Computed values

We ran r²SCAN on ordered CuCd1.5Hg0.5GaSe4 (space group No. 5) and found that its ρ is 5.892 g cm⁻³, its mean distance to the closest neighbouring atom is 2.492 Å, its cell parameter a is 8.257 Å, its unit cell dimension b is 11.87 Å, its unit cell dimension c is 8.258 Å and its angle β between the conventional lattice vectors a and c is 90.00 degrees.